r²SCANh run on monoclinic Dy(OH)2Br (#11) finished: mass per unit volume = 6.03 g/cm³, energy above the convex hull of competing phases = -53 meV atom⁻¹
r²SCAN+rVV10 run on monoclinic La6Ge2AsTe3 (#12) finished: mass per unit volume = 6.18 g/cm³, energy above the convex hull of competing phases = 0 meV atom⁻¹, atomization energy per atom = 5.32 eV per atom, electronic DOS g(EF) = 0.23 per eV per atom